Calculated properties

Crystal, Case, Functional, Remark, Initial-state O 1s binding energy relative to the average for oxygen in the defect-free film [eV], Defect-induced initial-state shift in the O 1s binding energy of the same atom [eV]
amorphous InGaZnO_x (In/Ga/Zn molar ratio 10/1/1), "O atom (bonded to 3 In; 3.59 Å from the defect) at an O vacancy (charge +2; the missing O was bonded to 3 In and 1 Zn; nearest metals Zn at 2.1 Å, In at 2.2 Å, In at 2.3 Å, In at 2.3 Å and Ga at 3.4 Å)", r2SCAN meta-GGA, "not checked against measurements; a learned potential made the glass; without the cell's charged background, about 0.2 eV higher per unit of positive charge; with the core hole its sign may differ", 0.20, 0.07
amorphous InGaZnO_x (In/Ga/Zn molar ratio 4/2/3), "O atom (neighbours Zn at 2.00 Å (which has 5 O), In at 2.11 Å (5 O), In at 2.12 Å (5 O), Ga at 2.15 Å (4 O); 2.66 Å from the defect) at an O vacancy holding one H (charge +1; as H on metal; the missing O was bonded to 2 In and 1 Ga; nearest metals Ga at 1.7 Å, In at 2.2 Å, In at 2.3 Å, Zn at 2.7 Å and Zn at 3.5 Å)", r2SCAN meta-GGA, "not checked against measurements; a learned potential made the glass; without the cell's charged background, about 0.2 eV higher per unit of positive charge; with the core hole its sign may differ", 0.35, 0.49
amorphous InGaZnO4 generated with a cooling rate of 3 K/ps, "O atom (neighbours Ga at 1.82 Å (which has 4 O), Zn at 1.97 Å (3 O), Zn at 2.02 Å (5 O); 2.73 Å from the defect) at an O vacancy holding one H (charge +1; as H on metal; the missing O was bonded to 1 In, 1 Ga and 1 Zn; nearest metals In at 1.7 Å, Ga at 2.1 Å, Zn at 2.2 Å, Zn at 2.8 Å and Ga at 3.0 Å)", r2SCAN meta-GGA, "not checked against measurements; a learned potential made the glass; without the cell's charged background, about 0.2 eV higher per unit of positive charge; with the core hole its sign may differ", -0.07, -0.36
amorphous InGaZnO_x (In/Ga/Zn molar ratio 3/1/2), "O atom (bonded to 3 In and 1 Zn; 3.38 Å from the defect) at interstitial H (charge -1; as a hydroxyl; nearest metals Zn at 2.2 Å, In at 2.4 Å, In at 2.6 Å, In at 2.7 Å and Ga at 3.0 Å)", r2SCAN meta-GGA, "not checked against measurements; a learned potential made the glass; metals trap two of the electrons, and in HSE06 such forms are almost never as stable as charge +1; without the cell's charged background, about 0.2 eV higher per unit of positive charge; with the core hole its sign may differ", -0.22, -0.17